Computed values

PBEsol+SOC predicts that the neutral point defect V_Mn in Ca2 Mn1 Se4 Sn1 (space group #10) (32-atom simulation cell) (remark: doubtful: the moment doesn't fit the electron count, so bands are partly filled on this k-mesh) has a total magnetic moment per cell of 13.31 Bohr magnetons, a maximum site-projected spin moment of 4.312 Bohr magnetons and a highest atom-resolved orbital moment mL in absolute value of 0.022 Bohr magnetons. r²SCAN gives the point defect Ga_Sn in O3 Sn1 Ti1 (space group #2) (on 1 of 6 sublattice sites) a total magnetic moment per cell of 1 Bohr magnetons and a maximum site-projected spin moment of 0.163 Bohr magnetons. r²SCAN predicts that Cr substituting for Lu in M'-LuTaO4 (space group P2/c) (1 in 4) has a total magnetic moment per cell of 3 Bohr magnetons and a maximum site-projected spin moment of 2.855 Bohr magnetons. DD-RSH-CAM predicts that the neutral point defect V_Li in Ca3 Li4 N6 Si2 (space group #12) (30-atom simulation cell) (remark: doubtful) has a total magnetic moment per cell of 0.000 Bohr magnetons and a maximum site-projected spin moment of 0.001 Bohr magnetons. PBEsol+D3(BJ) gives the neutral point defect V_I (4-fold site) in I1 O2 (space group #14) (24-atom simulation cell) a total magnetic moment per cell of 1 Bohr magnetons and a maximum site-projected spin moment of 0.239 Bohr magnetons. r²SCAN+rVV10 predicts that the neutral point defect V_Br in a sheet of Br1 H2 Lu1 (32-atom simulation cell) has a total magnetic moment per cell of 1 Bohr magnetons and a maximum site-projected spin moment of 0.047 Bohr magnetons. optB88-vdW predicts that the point defect Cu_Ge in scheelite-type ZrGeO4 (on 1 of 4 sublattice sites) has a total magnetic moment per cell of 1 Bohr magnetons and a maximum site-projected spin moment of 0.320 Bohr magnetons. SOGGA predicts that the neutral point defect H_i in Cs1 K2 O8 P2 Sc1 (space group #164) (28-atom simulation cell) (remark: doubtful) has a total magnetic moment per cell of 0.058 Bohr magnetons and a maximum site-projected spin moment of 0.047 Bohr magnetons. r²SCAN+rVV10 gives the point defect Ge_O (site 1 of 3) in O4 Sn1 Sr2 (space group #138) (on 1 of 16 sublattice sites) (remark: doubtful: the moment doesn't fit the electron count, so bands are partly filled on this k-mesh) a total magnetic moment per cell of 1.125 Bohr magnetons and a maximum site-projected spin moment of 0.426 Bohr magnetons. AM05 predicts that the point defect Ge_Ta in Ba3 O9 Sr1 Ta2 (space group #164) (on 1 of 4 sublattice sites) has a total magnetic moment per cell of 1 Bohr magnetons and a maximum site-projected spin moment of 0.207 Bohr magnetons. mTASK gives the neutral point defect V_Ti in Ba1 Li2 O4 Ti1 (space group #121) (32-atom simulation cell) a total magnetic moment per cell of 4 Bohr magnetons and a maximum site-projected spin moment of 0.725 Bohr magnetons. r²SCAN+D3(BJ) predicts that the point defect Cu_Zn in Cd1 O3 Sn1 Zn1 (space group #11) (on 1 of 4 sublattice sites) has a total magnetic moment per cell of 1 Bohr magnetons and a maximum site-projected spin moment of 0.638 Bohr magnetons.